When the reaction [C2H3O2]* + TiCl4 → Cl* + [C2H3O2]TiCl3* at a full inhibitor layer of acetic acid (bound by AcOH → C2H3O2* + ½ H2; 7.6 per nm²) on clean Ru(0001) surface (slab cell with a surface area of 1.57 nm²) is calculated with rev-vdW-DF2//r²SCAN+rVV10 (remark: not checked against measurements; a chelated product may be lower; a product has no bond to the surface, and might desorb), the ΔE_rxn (separated reactants → adsorbed products) is -1.05 eV.